First-principles data

With HSE06, we obtain for the AgGaZn (11-20) surface in P3m1 (4.4 Å film) a density of states within about 0.2 eV of the Fermi energy of 0.260 states/eV per atom.
With BEEF-vdW, we obtain for InMn in P4/mmm an average volume per atom of 18.4 Å3/atom.
Calculations on AgCu3 in R-3m with r2SCAN yield an E_f of 0.10 eV atom⁻¹.
Calculations on the Mo5Ti2 (0001) surface in R-3m (12.7 Å film) with PBEsol yield a vacuum work function of 4.03 eV.
With HSE06, we obtain for As2Ga2In3Sb3 in F222 a computed E_LUMO − E_HOMO of 0.187 eV.
With vdW-DF3-opt1, we obtain for a two-dimensional structure of Ge2PtSe2Te2 a CBM depth below vacuum of 4.96 eV.
With HSE06, we obtain for a substitutional silicon impurity at the arsenic site in Ag3As2K3 in R-3m (1 in 8) a computed widest DOS gap near the Fermi level EF of 0.594 eV, a total spin moment per cell of 1 μ_B and a largest local spin magnetic moment μ_spin of 0.172 μ_B.
Calculations on a neutral tin-on-titanium antisite (site 2 of 2) in S8SnTi2Zr in P2/m (24-atom cell, from the pure elements) with r²SCAN+D3(BJ)-ATM yield a formation energy of 3.37 eV.